Calculations on a Ga atom (bonded to 5 O at 1.90 to 2.03 Å) in Ga2O3 (amorphous) (pristine structure from quench run 6) with DFT-r2SCAN (remark: such values missed their lab check; a learned potential made the glass) yield a C_Q (e²qQ/h) of ⁷¹Ga of 15.6 MHz and a ηQ of 0.62.
Calculations on the N-vacancy pair (N_O–V_O) in sapphire (Al2O3) (μ_tot(q = 0) = 1 μB, μ_tot(q = -1) = 0 μB) with DFT-r2SCAN (remark: such barriers missed their lab check, and real ones can be far lower) yield a height of the crossing point above the initial-state minimum in the configuration coordinate diagram, electron capture at q = 0 of 0.56 eV, an Eb (Marcus), electron capture, q = 0 of 0.43 eV, a ΔEb for hole capture, q = -1 (classical, from potential energy curves along the configuration coordinate) of 1.07 eV and a hole capture barrier from Marcus theory (initial charge state -1) of 0.88 eV.
Calculations on one impact of a neutral 25 eV Kr atom on clean W(110) (perpendicular incidence, nominal impact point 0.1 Å from the topmost W, incidence axis 0.10 Å from W in the top layer and 1.48 Å from W 2.1 Å below that layer, Ts = 0 K, evaluated at the projectile's force maximum) with DFT-r2SCAN (remark: not checked against measurements; one trajectory, not a mean) yield a P.E. w.r.t. the resting slab and a non-interacting projectile of 18.61 eV.
With DFT-r2SCAN, we obtain for an O atom (bonded to 2 Ga and 1 Zn; 3.44 Å from the defect) at an O vacancy holding one H (charge +1; as H on metal; the missing O was bonded to 4 Zn; nearest metals Zn at 1.7 Å, Zn at 1.9 Å, Zn at 2.1 Å, Zn at 2.4 Å and Zn at 3.4 Å) in amorphous gallium zinc oxide with an atomic Ga:Zn ratio of 1:2 (remark: not checked against measurements; a learned potential made the glass; without the cell's charged background, about 0.2 eV higher per unit of positive charge; with the core hole its sign may differ) an initial-state O 1s core-level binding energy shift relative to the O average in the defect-free film of -0.03 eV and an initial-state O 1s core-level binding energy shift relative to the same atom in the defect-free structure of -0.06 eV.